First-principles data

Ag$_{2}$AuSn (Cmcm, orthorhombic) by PET-OMat-S (machine-learned potential) → V/N 20.1 Å³/atom
La$_{4}$Pt$_{3}$AuGe$_{8}$ (Cm, monoclinic) by PET-MAD-S 1.6 (machine-learned potential) → V/N 21.4 Å³/atom
Y$_{3}$ScAl$_{4}$ (Im-3m, cubic) by HSE06 → V/N 22.2 Å³/atom
RbLi2BiCl6 (R-3) by HSE06 → V/N 30.5 Å³/atom
Rb$_{2}$KAt$_{3}$ (P-3m1, trigonal) by PET-MAD-S 1.6 (machine-learned potential) → V/N 54.8 Å³/atom
NaGaSe$_{2}$ (I-42d, tetragonal) by PBEsol → V/N 26.3 Å³/atom
TiCuSb (I4/mmm, tetragonal) by PET-MAD-S 1.6 (machine-learned potential) → V/N 17.1 Å³/atom
FeMn$_{4}$CoPt$_{4}$ (Amm2, orthorhombic) by PET-OMat-S (machine-learned potential) → V/N 14.1 Å³/atom
BaMn2Ge2 (I4/mmm) by PBEsol → V/N 20.2 Å³/atom
Y$_{4}$ZnPdAu$_{2}$Al$_{8}$ (Cm, monoclinic) by PBEsol → V/N 18.8 Å³/atom
Y$_{2}$ScAg (P4/mmm, tetragonal) by SevenNet-0 (machine-learned potential) → V/N 27.2 Å³/atom
MnCo$_{4}$ (P-1, triclinic) by MACE-MPA-0 (machine-learned potential) (remark: doubtful) → V/N 11.5 Å³/atom
Sr$_{2}$IrIn$_{2}$ (C2/m, monoclinic) by MACE-MPA-0 (machine-learned potential) → V/N 29.5 Å³/atom
NiCo$_{3}$Al$_{2}$ (P4/mmm, tetragonal) by r²SCAN (remark: doubtful) → V/N 11.3 Å³/atom
Cs$_{3}$Cl$_{2}$Br (P-3m1, trigonal) by PET-OMat-S (machine-learned potential) → V/N 46.4 Å³/atom
Li$_{2}$CdSb (Fm-3m, cubic) by PBEsol → V/N 18.8 Å³/atom